Task: estimate the r2SCAN+rVV10 result for polar orthorhombic (Pca21) Hf0.5Zr0.5O2 with Mg on 3.12% of the cation sites and compensating vacancies on 1.56% of the O sites ((111) film at 0% biaxial strain, one quasi-random Zr16Hf15MgO63 cell).
Answer: ECN of O 3.4 and average first-shell bond length of O 2.135 Å

Task: estimate the r2SCAN+rVV10 result for the polar Pca2₁ phase of Hf0.5Zr0.5O2 with 6.25 cat.% Ge (clamped to the polar phase's (001) plane at 0% biaxial strain, in its own lowest orientation, one quasi-random Hf15Zr15Ge2O64 cell).
Answer: ECN of O 3.2 and average first-shell bond length of O 2.110 Å

Q: What does r2SCAN+rVV10 give for ZrO2, tetragonal, S.G. P42/nmc, cation sites 6.25% Ba and 6.25% Mo (stress-free, one quasi-random Zr28Ba2Mo2O64 cell) (remark: the tetragonal cell is distorted, and is tetragonal only on average)?
A: The ECN of O is 2.9 and the average first-shell bond length of O is 2.112 Å.

Q: What does r2SCAN+rVV10 give for ZrO2, tetragonal, S.G. P42/nmc, cation sites 6.25% Sr and 6.25% Mo (stress-free, one quasi-random Zr28Sr2Mo2O64 cell)?
A: The ECN of O is 3.0 and the average first-shell bond length of O is 2.112 Å.

Q: What does r2SCAN+rVV10 give for germanium-doped tetragonal-phase Hf0.25Zr0.75O2 (P42/nmc), doping level 3.12% of cation sites (stress-free, one quasi-random Zr24Hf7GeO64 cell)?
A: The ECN of O is 3.2 and the average first-shell bond length of O is 2.127 Å.

Q: What does r2SCAN+rVV10 give for HfO2:La,Ti (antipolar Pbca, La = 12.5% of cations, Ti = 6.25% of cations, compensating V_O = 3.12% of O sites) (stress-free, one quasi-random Hf26La4Ti2O62 cell)?
A: The ECN of O is 3.2 and the average first-shell bond length of O is 2.122 Å.

Q: What does r2SCAN+rVV10 give for Ca-doped m-Hf0.5Zr0.5O2 (P21/c), 3.12 cat% Ca, with 1.56% compensating O vacancies (clamped to the polar phase's (111) plane at +2% biaxial strain, in its own lowest orientation, one quasi-random Zr16Hf15CaO63 cell)?
A: The ECN of O is 3.4 and the average first-shell bond length of O is 2.130 Å.

Task: estimate the r2SCAN+rVV10 result for the polar Pca2₁ phase of Hf0.5Zr0.5O2 with 6.25 cat.% Gd and F on 3.12% of anion sites (stress-free, one quasi-random Hf15Zr15Gd2O62F2 cell).
Answer: ECN of O 3.4, average first-shell bond length of O 2.143 Å, ECN of F 3.0 and average first-shell bond length of F 2.210 Å

Task: estimate the r2SCAN+rVV10 result for aluminum- and fluorine-doped tetragonal Hf0.5Zr0.5O2 (space group P42/nmc) with Al on 12.5% of the cation sites and F on 6.25% of the anion sites (stress-free, one quasi-random Hf14Zr14Al4O60F4 cell) (remark: the tetragonal cell is distorted, and is tetragonal only on average).
Answer: ECN of O 3.1, average first-shell bond length of O 2.087 Å, ECN of F 1.8 and average first-shell bond length of F 1.987 Å

Q: What does r2SCAN+rVV10 give for ZnO, layered hexagonal, buckling suppressed by constraint, cation-site dopants Li (8.33%) and In (8.33%) (stress-free, one quasi-random Zn40Li4In4O48 cell)?
A: The ECN of O is 4.4 and the average first-shell bond length of O is 2.031 Å.

Q: What does r2SCAN+rVV10 give for monoclinic (P21/c) Hf0.5Zr0.5O2 with Ti on 6.25% of the cation sites (clamped to the polar phase's (111) plane at 0% biaxial strain, in its own lowest orientation, one quasi-random Hf15Zr15Ti2O64 cell) (remark: the monoclinic phase is strongly distorted)?
A: The ECN of O is 3.1 and the average first-shell bond length of O is 2.111 Å.

Q: What does r2SCAN+rVV10 give for the tetragonal (P42/nmc) phase of Hf0.5Zr0.5O2 doped with Fe on 12.5% of cation sites, with 3.12% of the O sites vacant for charge compensation (stress-free, one quasi-random Hf14Zr14Fe4O62 cell) (remark: the tetragonal cell is distorted, and is tetragonal only on average)?
A: The ECN of O is 3.3 and the average first-shell bond length of O is 2.116 Å.

Q: What does r2SCAN+rVV10 give for tetragonal (P42/nmc) HfO2 with Al on 3.12% of the cation sites and Nb on 3.12% of the cation sites (stress-free, one quasi-random Hf30AlNbO64 cell)?
A: The ECN of O is 3.1 and the average first-shell bond length of O is 2.105 Å.

Task: estimate the r2SCAN+rVV10 result for Pbcn-phase HfO2 with Sc and Nb substituting 6.25% and 6.25% of the cations, respectively (stress-free, one quasi-random Hf28Sc2Nb2O64 cell).
Answer: ECN of O 2.9 and average first-shell bond length of O 2.073 Å

Task: estimate the r2SCAN+rVV10 result for tetragonal (P42/nmc) Hf0.5Zr0.5O2 with Ce on 12.5% of the cation sites (clamped to the polar phase's (111) plane at -2% biaxial strain, in its own lowest orientation, one quasi-random Hf14Zr14Ce4O64 cell) (remark: the tetragonal cell is distorted, and is tetragonal only on average).
Answer: ECN of O 3.3 and average first-shell bond length of O 2.153 Å

Task: estimate the r2SCAN+rVV10 result for wurtzite GaN co-doped with Be on 8.33% of cation sites and O on 8.33% of anion sites (stress-free, one quasi-random Ga44Be4N44O4 cell).
Answer: ECN of O 3.7 and average first-shell bond length of O 1.958 Å

Task: estimate the r2SCAN+rVV10 result for polar orthorhombic (Pca21) Hf0.5Zr0.5O2 with Al on 6.25% of the cation sites and compensating vacancies on 1.56% of the O sites ((001) film at +2% biaxial strain, one quasi-random Hf15Zr15Al2O63 cell).
Answer: ECN of O 3.2 and average first-shell bond length of O 2.118 Å

Q: What does r2SCAN+rVV10 give for yttrium-doped Hf0.5Zr0.5O2, antipolar orthorhombic phase (Pbca), 6.25% of cation sites doped, 1.56% of oxygen sites vacant as compensation (clamped to the polar phase's (111) plane at +3% biaxial strain, in its own lowest orientation, one quasi-random Hf15Zr15Y2O63 cell)?
A: The ECN of O is 3.4 and the average first-shell bond length of O is 2.159 Å.

Q: What does r2SCAN+rVV10 give for the polar Pca2₁ phase of Hf0.5Zr0.5O2 with 3.12 cat.% Al and F on 1.56% of anion sites (stress-free, one quasi-random Zr16Hf15AlO63F cell)?
A: The ECN of O is 3.4, the average first-shell bond length of O is 2.127 Å, the ECN of F is 1.8 and the average first-shell bond length of F is 2.069 Å.

Q: What does r2SCAN+rVV10 give for lanthanum and tantalum co-doped ZrO2, monoclinic P21/c polymorph, 6.25% and 6.25% of cation sites respectively (clamped to the polar phase's (001) plane at +2% biaxial strain, in its own lowest orientation, one quasi-random Zr28La2Ta2O64 cell)?
A: The ECN of O is 3.3 and the average first-shell bond length of O is 2.141 Å.

Task: estimate the r2SCAN+rVV10 result for Ge-substituted Hf0.5Zr0.5O2 (monoclinic, P21/c) with a Ge cation fraction of 18.8% (stress-free, one quasi-random Hf13Zr13Ge6O64 cell) (remark: the monoclinic phase is strongly distorted).
Answer: ECN of O 2.9 and average first-shell bond length of O 2.049 Å

Task: estimate the r2SCAN+rVV10 result for gallium-doped Hf0.5Zr0.5O2, antipolar orthorhombic phase (Pbca), 12.5% of cation sites doped, 3.12% of oxygen sites vacant as compensation (stress-free, one quasi-random Hf14Zr14Ga4O62 cell).
Answer: ECN of O 3.3 and average first-shell bond length of O 2.112 Å

Task: estimate the r2SCAN+rVV10 result for polar orthorhombic (Pca21) Hf0.5Zr0.5O2 with Ge on 6.25% of the cation sites and uncompensated vacancies on 3.12% of the O sites (stress-free, one quasi-random Hf15Zr15Ge2O62 cell).
Answer: ECN of O 3.3 and average first-shell bond length of O 2.124 Å

Task: estimate the r2SCAN+rVV10 result for ZrO2:Y,Ga (antipolar Pbca, Y = 6.25% of cations, Ga = 6.25% of cations, compensating V_O = 3.12% of O sites) (stress-free, one quasi-random Zr28Y2Ga2O62 cell).
Answer: ECN of O 3.4 and average first-shell bond length of O 2.137 Å